ZnSnO2 [P4mm]
functional: r²SCAN+rVV10
electron effective mass m*: 0.52 m0

MgNaBO3 [C2/c], +1% strain along the [100] axis, no transverse cell relaxation
functional: DFT (PBEsol)
electron effective mass m*: 0.46 m0

Ti2ZrHfO8 [Imm2]
functional: LAK
electron effective mass m*: 1.41 m0

MgCdZn2S4 [P3m1]
functional: DFT (r2SCAN)
electron effective mass m*: 0.21 m0